LAK on r2SCAN geometries run on a-GaZnO (Ga:Zn = 1:2), Zn atom (bonded to 4 O; 2.44 Å from the defect) at an O vacancy holding one H (charge -1; as H on metal; the missing O was bonded to 1 Ga and 3 Zn; nearest metals Zn at 1.3 Å, Ga at 1.7 Å, Zn at 2.0 Å, Zn at 2.1 Å and Zn at 3.2 Å) (remark: such values missed their lab check; a learned potential made the glass; it may ionize in a larger cell; metals trap two of the electrons, and in HSE06 such forms are almost never as stable as charge +1; the sign means little, as η is near 1) finished: quadrupole coupling C_Q of ⁶⁷Zn = -29.2 MHz
r2SCAN meta-GGA run on a-InZnO (In:Zn = 2:1), Zn atom (bonded to 4 O; 2.86 Å from the defect) at interstitial H (charge -1; as H on metal; nearest metals In at 1.8 Å, In at 1.9 Å, Zn at 2.9 Å, In at 3.0 Å and In at 3.2 Å) (remark: such values missed their lab check; a learned potential made the glass; usually not the lowest form at this charge) finished: quadrupole coupling C_Q of ⁶⁷Zn = -22.7 MHz, field-gradient asymmetry η = 0.15
HSE06 on r2SCAN geometries run on a-InZnO (In:Zn = 1:5), Zn atom (bonded to 4 O; 3.87 Å from the defect) (the lower in coupling of 2 such) at interstitial H (charge +1; as a hydroxyl; nearest metals Zn at 2.4 Å, Zn at 2.4 Å, Zn at 2.6 Å, Zn at 2.6 Å and In at 2.7 Å) (remark: such values missed their lab check; a learned potential made the glass; the sign means little, as η is near 1) finished: quadrupole coupling C_Q of ⁶⁷Zn = -24.0 MHz
r2SCAN meta-GGA run on a-GaZnO (Ga:Zn = 1:5), Zn atom (bonded to 4 O; 3.25 Å from the defect) at an O vacancy (charge 0; the missing O was bonded to 4 Zn; nearest metals Zn at 1.5 Å, Zn at 1.8 Å, Zn at 1.9 Å, Zn at 2.5 Å and Zn at 3.3 Å) (remark: such values missed their lab check; a learned potential made the glass) finished: quadrupole coupling C_Q of ⁶⁷Zn = 28.4 MHz, field-gradient asymmetry η = 0.73
HSE06 on r2SCAN geometries run on a-InZnO (In:Zn = 1:3), Zn atom (bonded to 3 O; to 4 O without the defect; 2.20 Å from the defect) at an O vacancy with one H 2.2 Å away (charge -1; as H on metal; the missing O was bonded to 1 In and 3 Zn; the metals nearest to the vacant site are Zn at 1.6 Å, In at 1.9 Å, Zn at 2.1 Å, Zn at 2.2 Å and Zn at 3.2 Å) (remark: such values missed their lab check; a learned potential made the glass; the structure isn't a minimum in HSE06; it may ionize in a larger cell; metals trap two of the electrons, and in HSE06 such forms are almost never as stable as charge +1) finished: quadrupole coupling C_Q of ⁶⁷Zn = 45.0 MHz
LAK on r2SCAN geometries run on amorphous InGaZnO4 of low density (5.24 g/cm³), Zn atom (bonded to 5 O; 3.93 Å from the defect) at an O vacancy with one H 2.6 Å away (charge -1; as H on metal; the missing O was bonded to 2 In and 2 Zn; the metals nearest to the vacant site are In at 1.6 Å, In at 2.0 Å, Zn at 2.2 Å, Zn at 2.3 Å and Ga at 3.4 Å) (remark: such values missed their lab check; a learned potential made the glass; metals trap two of the electrons, and in HSE06 such forms are almost never as stable as charge +1) finished: quadrupole coupling C_Q of ⁶⁷Zn = 13.7 MHz
r2SCAN meta-GGA run on a-GaZnO (Ga:Zn = 1:1), Zn atom (with a share of the trapped electrons; neighbours O at 2.03, 2.09 and 2.36 Å; nearest metal Zn at 2.40 Å; 2.82 Å from the defect) at an O vacancy holding one H (charge -1; as H on metal; the missing O was bonded to 2 Ga and 2 Zn; nearest metals Ga at 1.7 Å, Zn at 2.1 Å, Ga at 2.3 Å, Zn at 2.4 Å and Zn at 2.8 Å) (remark: such values missed their lab check; a learned potential made the glass; it may ionize in a larger cell; metals trap two of the electrons) finished: quadrupole coupling C_Q of ⁶⁷Zn = 38.1 MHz, field-gradient asymmetry η = 0.38
LAK on r2SCAN geometries run on a-InZnO (In:Zn = 1:2), Zn atom (bonded to 4 O; 3.49 Å from the defect) at interstitial H (charge -1; as H on metal; nearest metals Zn at 1.7 Å, Zn at 1.7 Å, Zn at 2.6 Å, Zn at 2.7 Å and Zn at 2.9 Å) (remark: such values missed their lab check; a learned potential made the glass; usually not the lowest form at this charge; includes a lasting rearrangement of the glass) finished: quadrupole coupling C_Q of ⁶⁷Zn = 21.7 MHz
HSE06 on r2SCAN geometries run on a-InZnO (In:Zn = 1:1), Zn atom (bonded to 4 O; 3.51 Å from the defect) at an O vacancy with one H 2.2 Å away (charge -1; as H on metal; the missing O was bonded to 2 In and 1 Zn; the metals nearest to the vacant site are Zn at 1.7 Å, In at 1.7 Å, In at 1.9 Å, Zn at 3.1 Å and Zn at 3.5 Å) (remark: such values missed their lab check; a learned potential made the glass; it may ionize in a larger cell; metals trap two of the electrons, and in HSE06 such forms are almost never as stable as charge +1) finished: quadrupole coupling C_Q of ⁶⁷Zn = 21.1 MHz
HSE06 on r2SCAN geometries run on amorphous oxide with a metal composition of In:Ga:Zn = 1:3:6, Zn atom (bonded to 3 O; to 4 O without the defect; 1.80 Å from the defect) at an O vacancy (charge 0; the missing O was bonded to 4 Zn; nearest metals Zn at 1.6 Å, Zn at 1.8 Å, Zn at 1.9 Å, Zn at 2.6 Å and Ga at 3.5 Å) (remark: such values missed their lab check; a learned potential made the glass) finished: quadrupole coupling C_Q of ⁶⁷Zn = 17.6 MHz
r2SCAN meta-GGA run on amorphous Ga-Zn oxide (Ga:Zn = 2:1), Zn atom (bonded to 4 O; 3.58 Å from the defect) at interstitial H (charge -1; as H on metal; nearest metals Ga at 1.7 Å, Ga at 1.8 Å, Zn at 2.7 Å, Zn at 3.0 Å and Ga at 3.1 Å) (remark: such values missed their lab check; a learned potential made the glass; usually not the lowest form at this charge) finished: quadrupole coupling C_Q of ⁶⁷Zn = 13.2 MHz, field-gradient asymmetry η = 0.41
LAK on r2SCAN geometries run on amorphous oxide with a metal composition of In:Ga:Zn = 3:2:1, Zn atom (bonded to 4 O; to 5 O without the defect; 2.17 Å from the defect) at an O vacancy (charge +2; the missing O was bonded to 2 In, 1 Ga and 1 Zn; nearest metals Ga at 2.0 Å, In at 2.1 Å, Zn at 2.2 Å, In at 2.2 Å and In at 3.4 Å) (remark: such values missed their lab check; a learned potential made the glass) finished: quadrupole coupling C_Q of ⁶⁷Zn = 14.3 MHz